Simulation summary

atomic F adsorbed on amorphous SiO2 with 4.1 F per nm² (coverage 0.69 per nm²) was studied in r2SCAN+rVV10 (remark: one small patch, and a learned potential made the glass; the surface is metastable, as it has a lower form; a bond of the surface opens), where its shortest F-Si bond length between adsorbate and surface equals 1.57 Å.